{"compound": "NbN2", "space_group": "Immm", "method": "r2SCAN", "magnetic moment per atom [μB per atom]": 0.00}
{"compound": "Cu3RuO4", "space_group": "P-1", "method": "r2SCAN", "remark": "the magnetic order is undecided", "magnetic moment per atom [μB per atom]": 0.00}